Simulation summary

Task: estimate the r2SCAN meta-GGA result for TbSiSe3 [R-3, rhombohedral].
Answer: formation energy from the elements -1.31 eV/atom

Q: What does r2SCAN+rVV10 give for Rb15LiAg8Tb8Cl48 [Fmm2, orthorhombic]?
A: The volume per atom is 29.5 Å3/atom.

Q: What does r2SCAN+rVV10 give for Ba12MoSn2SbP12 [P1, triclinic]?
A: The formation energy from the elements is -1.06 eV/atom.

Task: estimate the the study of a defect in DD-RSH-CAM (with r2SCAN's lattice and size correction) result for a S vacancy in Cs2Li2ZrS4 [P42/mcm, tetragonal].
Answer: anion vacancy donor level below the conduction band minimum (DD-RSH-CAM) 1.88 eV and depth of the deepest CTL from the closest band edge (DD-RSH-CAM functional) 1.88 eV

Q: What does TASK give for CaGeWO6 [Pna21]?
A: The calculated Eg^dir − Eg (TASK) is 0.11 eV.

Task: estimate the r2SCAN meta-GGA result for In2SeS2 [Cm, monoclinic].
Answer: ρ 4.87 g/cm3, energy relative to the most stable decomposition products 34 meV per atom and cohesive energy Ec 3.35 eV/atom

Q: What does r2SCAN meta-GGA give for the (0001) surface of ZrZn3 [P63/mmc]?
A: The work function Φ is 3.82 eV.

Task: estimate the r2SCAN+rVV10 result for Rb2SnS3 [Cmc21, orthorhombic].
Answer: formation energy from the elements -1.08 eV/atom

Q: What does r2SCAN meta-GGA give for BaCa3Os6Si6 [P4mm, tetragonal]?
A: The formation energy from the elements is -0.54 eV/atom.

Q: What does r2SCAN+rVV10 give for the ordered Hf0.5Ti1.5S3 (10-11) surface [R-3, rhombohedral]?
A: The work function Φ is 4.83 eV.

Task: estimate the r2SCAN+rVV10 result for PbCd2S3 [Pmn21, orthorhombic].
Answer: B0 54 GPa

Task: estimate the r2SCAN meta-GGA result for the Li2PdSn (111) surface [F-43m, cubic] (remark: on the second side of (111), next to Pd).
Answer: H2 dissociation TS energy (r2SCAN) -0.03 eV and adsorption energy ΔE_ads of H2 dissociated into neighboring fragments, calculated with r2SCAN -0.40 eV